When ordered TaW<sub>0.5</sub>Mo<sub>0.5</sub> (space group Fm-3m, No. 225) is calculated with DFT-LDA, the atomic volume is 16.1 A^3/atom.

We ran HSE06 hybrid DFT on LiAgGa<sub>2</sub>Te<sub>4</sub> (space group I-4, No. 82) (under uniaxial strain of +3.6% in the [110] direction, other dimensions fixed) and found that its wavenumber of the lowest-lying optical phonon at the Brillouin zone centre (negative if imaginary) is 40.29 1/cm.

When ordered NbSi<sub>0.75</sub>Ge<sub>0.25</sub>Te (space group I-42m, No. 121) is calculated with r2SCAN+D3(BJ), the D(E) averaged from about 0.4 eV below to about 0.4 eV above E<sub>F</sub> is 0.447 states/eV per atom.

When CaNiCuSi2 (space group I-4m2) is calculated with MS-B86bl, the D(E) averaged from about 0.2 eV below to about 0.2 eV above E<sub>F</sub> is 0.481 states/eV per atom.

We ran GGA-PBEsol on VMo<sub>2</sub>S<sub>3</sub>Se<sub>3</sub> (space group P3m1, No. 156) (remark: doubtful) and found that its D(E) averaged from about 0.2 eV below to about 0.2 eV above E<sub>F</sub> is 0.471 states/eV per atom and its maximum site-projected spin moment is 0.740 μ_B.

We ran TASK on Cs<sub>2</sub>MgBrClI<sub>2</sub> (space group Immm, No. 71) and found that its computed smallest direct gap is 5.910 eV.

When L10 VIr (space group P4/mmm, No. 123) is calculated with GW (G₀W₀@PBE), the D(E) averaged from about 0.2 eV below to about 0.2 eV above E<sub>F</sub> is 0.950 states/eV per atom and the mean carrier speed at the Fermi energy is 4.683 10⁵ m/s.

When AuLiCu<sub>2</sub> (space group P4/mmm, No. 123) is calculated with OFR2, the ΔH<sub>f</sub> is -0.18 eV atom⁻¹.

When ordered Hg<sub>0.75</sub>Zn<sub>0.25</sub>Se<sub>0.5</sub>Te<sub>0.5</sub> (space group R3m, No. 160) is calculated with Stillinger-Weber (force field), the atomic volume is 29.5 A^3/atom.

When ordered AlP<sub>0.5</sub>As<sub>0.375</sub>Sb<sub>0.125</sub> (space group P3m1, No. 156) (under uniaxial strain of -1.5% in the [11-20] direction) is calculated with r2SCAN meta-GGA, the E<sub>strain</sub> is 1.975 meV/atom and the axial stress under uniaxial loading (tensile positive) is -1.894 GPa.

We ran HSE06 hybrid DFT on ordered Cd<sub>0.5</sub>Hg<sub>0.5</sub>Se<sub>0.25</sub>Te<sub>0.75</sub> (space group R3m, No. 160) and found that its ΔH<sub>f</sub> is -0.45 eV atom⁻¹.

When Cu<sub>7</sub>Si (space group Fm-3m, No. 225) is calculated with WC, the ΔH<sub>f</sub> is -0.06 eV atom⁻¹.

We ran GGA-PBEsol on wolframite-type GaTaO<sub>4</sub> (+2.4% biaxial (001) strain at constant perpendicular cell length) (remark: without LO-TO splitting) and found that its ω<sub>max</sub>(Γ) is 770 1/cm.

When Ag<sub>3</sub>InSnBi (space group R3, No. 146) is calculated with DFT-LDA (remark: doubtful: it includes the strain energy of another functional's geometry), the ΔH<sub>f</sub> is 0.10 eV atom⁻¹.

We ran WC on Y<sub>3</sub>Se<sub>2</sub>SF<sub>3</sub> (space group R32, No. 155) and found that its ΔH<sub>f</sub> is -2.95 eV atom⁻¹.

When Li<sub>3</sub>Cl<sub>2</sub>At (space group Imm2, No. 44) is calculated with HSE06 hybrid DFT, the computed smallest direct gap is 4.219 eV, the Hill-averaged shear modulus G<sub>H</sub> is 7.82 GPa, the modulus of elasticity (Hill average) is 20.79 GPa, the ν<sub>VRH</sub> is 0.330, the polycrystalline longitudinal elastic wave velocity v<sub>l</sub> is 3.035 km s⁻¹ and the aggregate shear-wave velocity V<sub>S</sub> is 1.530 km s⁻¹.

We ran GGA-PBEsol on RuPt<sub>2</sub> (space group I4/mmm, No. 139) and found that its wavenumber of the lowest-lying optical phonon at the Brillouin zone centre (negative if imaginary) is 141.6 1/cm.

We ran GGA-PBEsol on TaB<sub>3</sub> (space group C2/m, No. 12) (using the VB<sub>3</sub> cell parameters) and found that its ρ(300 K) is 6.5 uOhm cm.

When Zr<sub>4</sub>TiHfN<sub>6</sub> (space group P3m1, No. 156) is calculated with SevenNet-0 (machine-learned potential), the atomic volume is 11.7 A^3/atom.

We ran HSE06 hybrid DFT on Sr<sub>3</sub>BiBr<sub>3</sub> (space group Pm-3m, No. 221) and found that its computed band gap E<sub>g</sub> is 2.23 eV.

When AgGa<sub>3</sub> (space group P4/mmm, No. 123) is calculated with WC, the D(E) averaged from about 0.2 eV below to about 0.2 eV above E<sub>F</sub> is 0.334 states/eV per atom.

We ran rVV10 on ordered InI<sub>0.5</sub>Cl<sub>0.5</sub>Br<sub>2</sub> (space group P1, No. 1) (remark: without LO-TO splitting) and found that its ω<sub>max</sub>(Γ) is 224 1/cm.

We ran r2SCAN meta-GGA on AgScSiSe4 (space group I-4) and found that its atomic volume is 26.1 A^3/atom.

We ran vdW-DF-C09 on ordered SnS<sub>0.25</sub>Se<sub>0.25</sub>Te<sub>0.5</sub> (space group Pmm2, No. 25) and found that its atomic volume is 29.0 A^3/atom.